First-principles data

According to PBE0+SOC, stannite Cu2HgSiTe4 (+1.6% uniaxial strain along [100]) has an atomic volume of 28.2 A^3/atom. At the PET-OMAD-S (machine-learned potential) level, orthorhombic HgSiS [Pmn2_1] shows an atomic volume of 20.2 A^3/atom. At the DFT (PBEsol) level, monoclinic Ca2La4CoNi3 [Cm] (-1% biaxial strain in the (001) plane) shows an atomic volume of 24.9 A^3/atom. According to DFT (r2SCAN), tetragonal MgBeGe2P4 [I-4] has an atomic volume of 19.7 A^3/atom. At the WC level, CaPbS2 [R-3m] shows an atomic volume of 24.5 A^3/atom. At the DFT (PBEsol) level, tetragonal ZnPt2Ga [I4/mmm] shows an atomic volume of 14.2 A^3/atom. At the DFT (r2SCAN) level, trigonal CaLaNi2As2 [P-3m1] shows an atomic volume of 19.9 A^3/atom. According to PET-OMAD-S (machine-learned potential), Zn2SeTe [Pmmn] has an atomic volume of 20.5 A^3/atom.